DFT results

With DFT (PBEsol), we obtain for interstitial He in C54 TiSi2 (Fddd) (in the lowest form on its migration path) (remark: a rival form or path lies close; not checked against measurements) a lowest principal value of the force dipole tensor (positive when it dilates the crystal) of 6.8 eV, a median of the three elastic dipole tensor eigenvalues (positive when the crystal tends to expand) of 9.2 eV and a largest principal value of the elastic dipole tensor (positive for lattice expansion) of 11.8 eV.